- Fe₈NbHf₃ in R3m: r²SCAN Hf-5d N(EF) per eV per Hf atom 0.43, Nb-4d N(EF) per eV per Nb atom 0.92, Fe-3d N(EF) per eV per Fe atom 0.43